First-principles data

Formula, Space group, Case, Method, Result
3R-tungsten disulphide, -, "two-dimensional crystal, 3-layer stack", PBE+D3(BJ), m_e* 0.64 m_0
LaYO3, P-3m1, "(11-20) surface, 7.6 Å film", GGA-PBEsol, EA 1.38 eV
orthorhombic ordered Ge0.5Si0.5O2(100) slab, "Pmn21, #31", 7.0 Å thick layer, GGA-PBE, EA 5.90 eV
tetragonal PrSbTe, "P4/nmm, #129", -, HSE, maximum spin magnetic moment on a single atom 1.907 Bohr magnetons
rock-salt titanium mononitride(110) slab, "Fm-3m, #225", 9.0 Å thick layer, GGA-PBE, surface energy per unit area 2.60 J/m^2
Si6C3SnGe2, Cm, "(010) surface, 16.2 Å film", GGA-PBE, average DOS within approximately ±0.2 eV of the Fermi level 0.201 states/eV per atom
zinc-blende gallium bismide(110) slab, "F-43m, #216", 9.1 Å thick layer, WC, ionization potential (IP) 3.91 eV
monoclinic WMoS2Te2, "Cm, #8", "two-dimensional crystal, layer count 1", PET-OMAD-S+D3(BJ) (machine-learned potential), cleavage energy E_cl 0.85 J/m^2